Sc2Zr3N4 (space group P-3m1), (10-10) surface, 11.1 Å film by DFT-r2SCAN → surface energy 2.60 J/m²
InAlTe₃ (space group Cc), (010) surface, 12.9 Å thick by DFT-PBEsol → surface energy 0.36 J/m²